Computed values

We ran HSE06 on Sn2Si3Ge11 (Pm) and found that its calculated bandgap energy is 0.4 eV. We ran HSE06@PBE on Li2TaNbO6 (11-20) (R-3, rhombohedral) (10.4 Å film) (remark: doubtful: the cells may differ in a second way, such as a distortion that only some of them made, so their differences needn't come from the stated change) and found that its ionisation energy is 8.0 eV. When CO2 (0001) (P3221, trigonal) (7.7 Å film) is calculated with PBE (remark: doubtful: it includes the strain energy of another functional's geometry), the γ_surf is -1.2 J/m2. We ran PW91 on a neutral Zr-site vacancy (V_Zr) in ZrMoN2 (P-6m2, hexagonal) (36-atom cell) and found that its D(E) averaged from about 0.4 eV below to about 0.4 eV above E_F is 0.293 states/eV per atom. We ran LDA on a neutral Sb-on-Al antisite defect (Sb_Al) in In2AlSbAs2 (P3m1, trigonal) (24-atom cell) and found that its calculated energy separation between the highest filled and lowest empty states is 0.000 eV. When fcc Li (001) (12.9 Å film) is calculated with r²SCAN (remark: doubtful: it includes the strain energy of another functional's geometry), the γ_surf is 0.5 J/m2. When Zn5SSe2Te2 (R3m) is calculated with SevenNet-0 (machine-learned potential), the volume per atom is 25 A^3/atom. We ran SevenNet-0+D3(BJ) (machine-learned potential) on beta-Si3N4 (0001) (P63/m, hexagonal) (7.3 Å film) and found that its γ_surf is 3.0 J/m2. Measurements on Si3N4 (phase not stated) find a mean surface energy of 1.8 J/m² (clean powder). We ran PBE+D3 on N substituting for O (N_O) in argutite (GeO2) (1 in 16) (remark: doubtful) and found that its calculated maximum gap around the Fermi energy is 0.913 eV. Measurements on undoped GeO2 (rutile, P42/mnm) find a band gap of 4.68 eV. When Ag2Cu2Al (R3m, rhombohedral) is calculated with PET-MAD-S 1.6 (machine-learned potential), the isotropic shear modulus μ (Hill approximation) is 36.45 GPa, the Hill-averaged Young's modulus is 98.12 GPa, the elastic stiffness c11 is 167.6 GPa, the elastic stiffness c12 is 82.88 GPa, the elastic stiffness c13 is 68.20 GPa and the elastic stiffness c33 is 182.4 GPa. We ran MACE-MPA-0 (machine-learned potential) on NaTl (110) (Pm-3m, cubic) (8.1 Å film) and found that its γ_surf is 0.3 J/m2. When a 2D sheet of NbSnS4 (P2/m, monoclinic) (2 layers) is calculated with LDA, the D(E) averaged from about 0.2 eV below to about 0.2 eV above E_F is 0.429 states/eV per atom.